Simulation summary

We ran vdW-DF-cx on monoclinic C2 Cr3 Mo1 Nb1 (space group Cm) (remark: doubtful: the average over energy may be far from the value at the Fermi level itself, and can even change the other way) and found that its electronic DOS in a window of about ±0.2 eV centered on the Fermi energy is 0.638 states/eV per atom.

We ran SevenNet-l3i5+D3(BJ) (machine-learned potential) on monoclinic C4H3OsO4P (space group Cc) (remark: doubtful: it relaxed to a cell whose proportions differ from the given one's by over 8%) and found that its lowest q = 0 optical phonon frequency ν_opt (minus sign if imaginary) is 35.69 1/cm.

We ran DFT-LDA on cubic K2 Nb1 O6 Ta1 (space group Fm-3m) and found that its mean atomic volume is 12.3 Å³ per atom.

We ran r²SCAN on orthorhombic Au1 La2 Pt1 (space group Pmc21) and found that its mean atomic volume is 26.3 Å³ per atom.

We ran mBJ on AgBi3O6 (space group P2/m) (on the lattice of CuBi3O6) (remark: doubtful) and found that its reciprocal of the direction-averaged inverse hole effective mass is 3.242 m_e.

When Cu4In4Se7S (space group Imm2) is calculated with r²SCAN, the enthalpy of formation is -0.57 eV atom⁻¹.

We ran TM on delta-Pd2Al3 (+2% strain along the [1-100] axis, no transverse cell relaxation) and found that its electronic DOS in a window of about ±0.2 eV centered on the Fermi energy is 0.245 states/eV per atom.

We ran SCAN+rVV10 on orthorhombic Cd1 Ge1 K2 (space group Cmcm) (at 3 GPa) (remark: doubtful: the gap is so narrow that the bands may be crossed or inverted) and found that its theoretical bandgap is 0.11 eV.

We ran r²SCAN on Zn2Ge2PAs3 (space group C2) and found that its reciprocal of the direction-averaged inverse hole effective mass is 0.130 m_e.

We ran GAM on Pb2Cd2SnS5 (space group I4mm) (+0.5% biaxial strain in the (110) plane) and found that its theoretical bandgap is 0.40 eV.

When tetragonal Ag2 Cu2 Rh3 (space group I4/mmm) is calculated with r²SCAN+D3(BJ)-ATM, the net magnetic moment μ is 0.07 μB/atom.

We ran EAM (force field) on TaCo3 (space group P63/mmc) and found that its elastic stiffness constant C44 is 71.20 GPa, its Poisson's ratio (Hill) is 0.346, its longitudinal wave velocity of the polycrystalline aggregate is 5.248 km/s, its polycrystalline transverse sound velocity is 2.544 km/s and its elastic-constant Debye temperature TD is 369.4 K.

When hexagonal Mn5 Ru1 (space group P-62m) is calculated with DFT-LDA (remark: doubtful: it includes the strain energy of another functional's geometry), the enthalpy of formation is -0.01 eV atom⁻¹.

When tetragonal Ga2 Se4 Te1 (space group I4/m) (+2% strain along the [001] axis, no transverse cell relaxation) is calculated with GGA-PBEsol, the me* is 0.19 m_e.

We ran GGA-PBEsol on stannite copper manganese tin sulfide (uniaxial strain ∥ [001]: +0.5%) and found that its average Poisson strain is -0.194 %.

When orthorhombic Ag2 Ce2 O2 S1 Te1 (space group Imma) is calculated with GGA-PBEsol, the mean atomic volume is 18.8 Å³ per atom.

We ran PET-OMat-S (machine-learned potential) on orthorhombic Al4 Cu1 Ru3 (space group Cmmm) and found that its shear modulus (VRH average) is 102.7 GPa, its VRH-averaged elastic modulus E is 256.4 GPa, its Poisson's ratio (Hill) is 0.249, its longitudinal wave velocity of the polycrystalline aggregate is 6.499 km/s, its polycrystalline transverse sound velocity is 3.759 km/s and its elastic-constant Debye temperature TD is 521.0 K.

We ran optPBE-vdW on monoclinic Au2 Mn1 (space group C2/m) and found that its mean atomic volume is 17.2 Å³ per atom.

We ran GGA-PBEsol on triclinic Se1 Te1 Zr1 (space group P1) (P1-ordered, unlike-pair fraction 58%) and found that its density is 7.059 g/cm³, its mean NN distance is 2.770 Å, its lattice constant a is 5.745 Å, its lattice parameter b is 7.236 Å and its unit-cell parameter c is 7.483 Å.

We ran DFT-LDA on cubic C2 N4 Si1 (space group Pn-3m) (+3.6% biaxial (111) strain at constant perpendicular cell length) and found that its theoretical Eg^dir is 4.091 eV.

When cubic Ca1 Fe1 Ra1 S6 Sr1 (space group F-43m) ((001)-layered antiferromagnetic order) is calculated with GGA-PBEsol, the mean atomic volume is 22.7 Å³ per atom.

When monoclinic C7H5AtO2 (space group P21) is calculated with DFT-LDA, the me* is 4.30 m_e.

When monoclinic Br1 Ir1 Te1 (space group C2/m) is calculated with DFT-LDA, the me* is 0.39 m_e.

We ran r²SCAN on chalcopyrite-type zinc tin antimonide (uniaxial strain ∥ [100]: +3%) and found that its mean atomic volume is 31.9 Å³ per atom.

When trigonal B1 In3 N2 P2 (space group P3m1) (under biaxial strain of -3.6% in the (0001) plane) is calculated with PET-OMAD-S (machine-learned potential), the E_strained − E_unstrained is 25.26 meV atom⁻¹ and the mean in-plane stress (negative in compression) is -6.830 GPa.

When monoclinic Mg2 O7 Sb2 (space group C2/m) is calculated with HSE, the mean atomic volume is 13.7 Å³ per atom.

When monoclinic As1 Sb2 Te1 (space group C2/m) is calculated with GGA-PBEsol, the electronic DOS in a window of about ±0.4 eV centered on the Fermi energy is 0.558 states/eV per atom and the energy relative to the R-3m ordering is 29.44 meV atom⁻¹.

We ran r²SCAN-L on hexagonal Li2 Nb1 S4 V1 (space group P-6m2) and found that its me* is 1.00 m_e.

We ran r²SCAN+rVV10 on Ru2Mo2Si3Ge (space group P4mm) (on the lattice of Co2Mo2Si3Ge) (remark: doubtful) and found that its electronic DOS in a window of about ±0.2 eV centered on the Fermi energy is 0.556 states/eV per atom.

We ran OFR2 on orthorhombic Ag1 In2 Sb1 (space group Amm2) (lattice fixed to that of In2AuSb) (remark: doubtful) and found that its electronic DOS in a window of about ±0.2 eV centered on the Fermi energy is 0.344 states/eV per atom.

When tetragonal Fe5 Ga4 Mn1 (space group P4/mmm) is calculated with GGA-PBEsol, the electronic DOS in a window of about ±0.2 eV centered on the Fermi energy is 1.151 states/eV per atom, the spin polarization ratio near the Fermi energy is -23.04 %, the shear modulus (VRH average) is 96.48 GPa, the VRH-averaged elastic modulus E is 250.2 GPa, the elastic stiffness constant C11 is 271.2 GPa and the elastic stiffness constant C12 is 178.4 GPa.

When orthorhombic Bi2 Ru1 (space group Pnnm) is calculated with vdW-DF3-opt1, the electronic DOS in a window of about ±0.2 eV centered on the Fermi energy is 0.257 states/eV per atom and the energy relative to the C2/m phase is -12.65 meV atom⁻¹.